DFT results

the second transition state in the aqueous oxidation of the Si-Si bond of SiH-Si under the dimer of a nine-atom cage cut from Si(100) and capped with H (a cluster model of silicon) by HO2⁻, 3 further explicit waters, etchant at 1 mol/L, multistep oxidation; at this point: Si-O forms, Si-Si breaks and O-O breaks
functional: ωB97M-V/SMD//B3LYP-D4
Wiberg bond order between the central Si and the leaving Si: 0.68
charge of the central Si in Knizia's intrinsic atomic orbital scheme: 0.01 e
intrinsic atomic orbital (IAO) charge of the departing silicon: 0.61 e
bond order (Wiberg) of the nascent Si–O bond: 0.18

*CHCHC(CHC)CHC + *O → *CCHC(CHC)CHC + *OH on Ni(111)
functional: harmonic transition-state theory on RPBE//rev-vdW-DF2
log10(k_f/s⁻¹) at 200 °C, per site at unit coverages: -0.2
log10(k_f/s⁻¹) at 300 °C, per site at unit coverages: 2.2
log10(k_f/s⁻¹) at 400 °C, per site at unit coverages: 3.8
log10 of the reverse rate coefficient in s⁻¹ per surface site at 300 °C, for unit coverages of the reacting species: 4.0

Si3N4(0001) (β phase) covered by NH2 at 6.0 per nm² and NH at 6.0 per nm², etch step (*N)2(*NH)Si(NH2) + HF(g) → (*N)2SiF(NH2)···*NH2 (HF adding across the Si-N back bond (to *NH)), 1.50 nm² surface cell
functional: HSE06-D3(BJ)//r2SCAN+rVV10
remark: not checked against measurements
adsorption energy E_ads prior to reaction, with negative values for exothermic adsorption: -0.72 eV
reaction energy ΔE_r from the isolated reactants to the product: 0.38 eV

ZnInGaO4 (space group R3m), Cr on In's site, ordered model, neutral, 3 unpaired electrons, 1e20 defects/cm³, 300 K, relaxation-time approximation
functional: PBEsol (partly with r2SCAN force constants) + T-matrix and Boltzmann transport
remark: the same calculation in r2SCAN missed its lab check; leaves out scattering by the defect's spin or reorientation; the real, disordered material conducts heat much less well
frequency below which phonons carry 50% of the heat: 1.6 THz
phonon mean free path (MFP) at which cumulative κ reaches 50% of the total: 210 nm

elementary step CHC* + * → CH* + C* on Ru(10-11)
functional: RPBE//rev-vdW-DF2
transition-state energy relative to the adsorbed reactant: 0.55 eV

TiN (space group Fm-3m, No. 225), H interstitial, another low-energy configuration, H with 1 neighboring N, 1.00 Å from the closest N site of the perfect crystal
functional: DFT-r2SCAN
remark: not checked against measurements
ΔE without ZPE vs. the lowest-energy r2SCAN site (H next to 4 Ti and 4 N): 0.14 eV

bulk SnO2 (P42/mnm) in which Se substitutes for 2.08 mol% of the O (dopant density 1.1×10²¹ cm⁻³), periodic array of neutral dopants, at the undoped r2SCAN lattice, site symmetry m, no spin-orbit coupling
functional: LAK on r2SCAN geometries
remark: not checked against measurements; another form is close in energy, and other methods may prefer it
shift of the valence band maximum on doping, referenced to the host atomic cores: -0.085 eV
band-unfolding weight of the VBM state: 84 %
VBM weight on Se: 1.8 %
doping-induced conduction band edge shift (aligned at the host cores): 0.121 eV
conduction-band-edge spectral weight after doping: 96 %
projection of the CBM state onto Se: 1.9 %

amorphous indium gallium zinc oxide with an atomic ratio of In:Ga:Zn = 2:1:2, In atom (with a share of the trapped electrons; neighbours O at 2.15, 2.19, 2.19 and 2.19 Å; nearest metal Zn at 2.76 Å; 1.76 Å from the defect) at an O vacancy (charge 0; the missing O was bonded to 1 In, 1 Ga and 1 Zn; nearest metals Zn at 1.7 Å, In at 1.8 Å, Ga at 2.4 Å, Zn at 2.9 Å and In at 3.2 Å)
functional: HSE06 on r2SCAN geometries
remark: such values missed their lab check, which had only other elements; a learned potential made the glass
indium-115 quadrupolar coupling C_Q: 359 MHz
quadrupolar asymmetry: 0.17